Hf3SnC (Cmcm); r2SCAN; elastic constant C44: 92.2 GPa; elastic constant C55: 107 GPa; elastic constant C66: 112 GPa
La2MgRu2 (C2/c); r2SCAN; elastic constant C44: 30.6 GPa; elastic constant C55: 28.0 GPa; elastic constant C66: 35.5 GPa; elastic constant C15: -16.3 GPa; elastic constant C25: -0.9 GPa; elastic constant C35: 0.5 GPa
Mg3Pd2Ga7 (R-3m); r2SCAN; spectral width of the hyperbolic regime: 0.00 eV; average interband ε₂ between 800 and 2500 nm: 66
LaCuAu11 (C2/m); r2SCAN; reflectivity (450 nm): 49 %; reflectivity (550 nm): 59 %; reflectivity (633 nm): 66 %; reflectivity (650 nm): 68 %
CsLaSnI6 (P312); r2SCAN; non-SOC r2SCAN band gap: 2.88 eV
Cs3Sc2CrTe6 (C2/m); r²SCAN+rVV10; barycentre of the filled part of the Te 5s band referenced to the valence band edge Ev: -10.67 eV; tellurium 5p occupation number per atom: 4.8; barycentre of the filled part of the Te 5p band referenced to the valence band edge Ev: -2.15 eV
Na2CaCuF6 (P21/c); r²SCAN+U; E_form: -3.00 eV per atom
C32H32N2O4Zn (C2); r²SCAN+rVV10 shifted to the HSE06 gap; direct absorption onset at α = 1 μm⁻¹: 2.97 eV; theoretical offset of the absorption onset above the band gap: 0.06 eV; direct absorption onset at α = 10 μm⁻¹: 2.98 eV; optical absorption coefficient for vertical transitions at a wavelength of 589 nm: 0.00 per μm; limiting efficiency of a 0.5-micrometre-thick solar cell based on the direct absorption spectrum: 3.4 %